## the gas-phase protolysis Zn(CH3)2 + HCOOH → Zn(HCOO)(CH3) + CH4
ωB97M-V//ωB97X-D3(BJ) results
Eckart-barrier tunneling enhancement factor at the highest saddle point at 100 °C: 1.6
Eckart-barrier tunneling enhancement factor at the highest saddle point at 200 °C: 1.3
Eckart-barrier tunneling enhancement factor at the highest saddle point at 300 °C: 1.2
Eckart-barrier tunneling enhancement factor at the highest saddle point at 400 °C: 1.2

## Si [Fd-3m], Ga on Si's site at the 30° Shockley partial, Burgers vector 1/6⟨112⟩, line along ⟨110⟩, glide plane (111), core structure: glide set, with its core atoms paired along the line, one defect per 15.4 Å of line
r2SCAN meta-GGA results
distance between Ga and its closest neighboring atom at the core, charge -1: 2.36 angstrom
Löwdin charge on Ga at the dislocation core in charge state -1: -0.24 e
core-centre distance of the minimum-energy site, charge -1: 3.3 angstrom
percentage excess in Voronoi volume, in the pristine core, at its preferred site in charge state -1: 5.3 %

## NH2 on the (110) surface of molybdenum precovered with 12.5 NH species per nm², 1.12 nm² surface supercell
RPBE//rev-vdW-DF2 results
remark: the same calculation in rev-vdW-DF2 missed its lab check on clean surfaces
ΔE_form (ref. NH3(g) and H2(g)): 0.07 eV
ΔΔE_ads vs. clean surface (positive = weaker binding): 0.80 eV

## amorphous SiO2 surface with an OH density of 4.1 nm⁻², reaction O-H* + Si(OH)(OtBu)3 → O-Si(OH)(OtBu)2* + tBuOH (Si(OH)(OtBu)3 = tris(tert-butoxy)(hydroxy)silane), 1.45 nm² supercell, gas pressure 10 Pa
transition-state theory on optB88-vdW//r²SCAN+rVV10 results
remark: r2SCAN+rVV10 missed its lab check on sticking probabilities; one patch of a glass that a learned potential made; the slab has a lower form; with estimated vibrations
log10(r_net / s⁻¹) per site at 150 °C, competing reactions neglected: -6.3
log10(r_net / s⁻¹) per site at 250 °C, competing reactions neglected: -2.9
log10(r_net / s⁻¹) per site at 350 °C, competing reactions neglected: -1.9
log10(r_net / s⁻¹) per site at 450 °C, competing reactions neglected: -2.3

## aqueous species Si(C2H4NO2)2(OH)4²⁻, octahedral, singlet, ligand bound by 2 amine N; ligand, in any protonation state: glycinate
ωB97M-V/SMD//B3LYP-D4 with 12 explicit outer waters results
total IAO charge on the outer water molecules: -0.72 e

## polar o-ZrO2 with 6.25% of the cations replaced by Gd and 1.56% of the O sites left vacant as compensation, (001) film, biaxial strain ε = 0%, one quasi-random cation arrangement in a Zr30Gd2O63 cell
DFT-LDA results
remark: not checked against measurements
a-axis lattice constant: 5.216 angstrom
b: 5.043 angstrom
cell parameter c: 5.074 angstrom

## a-InGaZnO (In:Ga:Zn = 3:1:2), O atom (bonded to 1 In and 2 Ga; 2.82 Å from the defect) at an O vacancy holding two H (charge 0; as two H on metals; the missing O was bonded to 2 In, 1 Ga and 1 Zn; nearest metals In at 2.1 Å, In at 2.1 Å, Ga at 2.3 Å, Zn at 2.8 Å and Ga at 3.3 Å)
r2SCAN meta-GGA results
remark: such values missed their lab check; a learned potential made the glass; includes a lasting rearrangement of the glass
C_Q(¹⁷O): 5.16 MHz
quadrupole asymmetry parameter η: 0.57

## 4H-SiC (P63mc) with Te on 6.25% of the Si sites (3.0×10²¹ cm⁻³), periodic array of neutral dopants, site beside 4 C (quasi-cubic), at the undoped r2SCAN lattice, site symmetry m, no spin-orbit coupling
TASK on r²SCAN geometries results
remark: not checked against measurements; its carriers are neither clearly free nor bound
calculated average in-gap impurity band energy relative to the VBM: 2.26 eV
calculated lower edge of the in-gap impurity band relative to the VBM: 1.26 eV
calculated energy above the VBM of the top of the impurity band in the bandgap: 2.83 eV
filling factor of the impurity band within the energy gap: 93 %
projection of the in-gap impurity band onto the Te atom: 35 %
weight of the in-gap impurity band on the neighbors of Te: 35 %

## IGZO (InGaZnO4) [#10], F(i)-Al(Zn) complex, Ga and Zn ordered in rows, charge 0, atom: Al with 5 O at 1.79 to 2.15 Å and 1 F at 1.83 Å, part of the defect
HSE06 ΔSCF on r²SCAN geometries results
remark: such values missed their lab check, which had only other elements
Al 2p core-level shift with respect to Al_Ga in the 0 charge state: -0.15 eV

## reaction Ru(OH)* + H* → Ru* + H2O* on Ru(10-15)
rev-vdW-DF2 results
remark: the saddle is only one stage's, and another may be higher; DFT didn't follow the whole path
Ru–O distance in the transition state, breaking bond: 2.06 angstrom
transition-state O–H distance for the bond being formed: 1.37 angstrom
imaginary frequency of the transition state (magnitude, rigid slab): 1247 cm-1
transition-state net Bader charge of the adsorbate: -0.09 e
zero-point vibrational energy correction to the forward reaction barrier: -0.07 eV

## a-InGaZnO (In:Ga:Zn = 2:1:2), In atom (neighbours O at 2.06, 2.06, 2.20, 2.23 and 2.28 Å; nearest metal Zn at 2.98 Å; 7.25 Å from the defect) at an O vacancy holding one H (charge 0; as H on metal; the missing O was bonded to 2 In and 2 Zn; nearest metals Zn at 1.9 Å, In at 2.1 Å, In at 2.3 Å, Zn at 2.4 Å and Ga at 2.7 Å)
HSE06 on r²SCAN geometries results
remark: a learned potential made the glass; it may ionize in a larger cell; this form is never the stable one in HSE06
s contribution to the local spin moment in the PAW sphere: 0.003 electrons
on-site p spin magnetisation within the PAW radius: 0.001 electrons
l = 2 spin population in the atom's PAW augmentation sphere: 0.000 electrons

## adatom of sulfur on the RuAl(100) surface terminated by aluminum atoms, 1.4 S/nm², most stable site
rev-vdW-DF2 results
remark: this method missed its lab check on pure metals
sulfur chemisorption energy (gas reference: H2S minus H2, exothermic negative): -1.89 eV

## SnO2 (P42/mnm) heavily doped with Ta to 1.1×10²¹ cm⁻³ (4.17% substitution of Sn), periodic neutral impurities, r2SCAN lattice of the undoped host, spin-orbit coupling neglected
r2SCAN meta-GGA results
remark: the same calculation in HSE06 missed its lab check
Burstein–Moss shift ΔEBM (undoped host, rigid bands, same electron concentration): 1.486 eV
optical effective mass for the same electron doping modeled by a rigid Fermi-level shift in the undoped host: 0.405 m₀
unscreened Drude plasma frequency of the pure host with equivalent rigid-band electron doping: 1.98 eV

## ZrO2(-111) (monoclinic, hydroxylated, bridging OH at 4.5 nm⁻²), surface Zr atom (bonded to 6 O, and to N of the adsorbate; 1.5 Å below the adsorbate-free surface's top heavy atom; one of 2 alike) beside the adsorbed product of the step O-H* + ZrCp(NMe2)3 → O-Zr(C5H5)(NMe2)2* + HNMe2, 0.75 nm⁻² coverage
PBEsol ΔSCF on r²SCAN+rVV10 geometries results
remark: its lab check passed, but had no case like this; the product may have lower forms; less sure for a transition metal in a compound
Zr 3d5/2 binding energy shift relative to the substrate peak: -0.06 eV

## adsorbate-free Cu(111), C atom (bonded to N and 2 C; C-N 1.36 Å, C-C 1.39 to 1.41 Å) of intact adsorbed benzotriazole, 1.14 nm⁻² coverage
r²SCAN ΔSCF on r²SCAN+rVV10 geometries results
remark: its lab check passed, but had no case like this
binding energy of the C 1s photoemission line (zero at the Fermi level, calibrated using one measured line): 286.27 eV

## TiO2 in the α-PbO2 structure with 1 Ti replaced by Sr and 1 oxygen vacancy in a cell of 8 formula units, most stable configuration found, fully relaxed cell, P1 symmetry
r²SCAN+rVV10 results
remark: not checked against measurements; the α-PbO2-type cell is probably only metastable; the α-PbO2-type cell is partly reconstructed; the α-PbO2-type cell's phonons weren't tested
shortest lattice parameter: 4.587 angstrom
middle value of the three lattice constants: 5.014 angstrom
largest of the lattice constants a, b and c: 5.478 angstrom
unit-cell volume per formula unit (V/Z): 31.49 Å³
max. displacement from ideal site: 0.68 angstrom